DFT results

In6Te3SeS4 (#1)
functional: LDA
remark: doubtful: it includes the strain energy of another functional's geometry
mixing energy relative to In3Se2S2 and In3Te2S2 in the C2/m structure: 1.514 meV atom⁻¹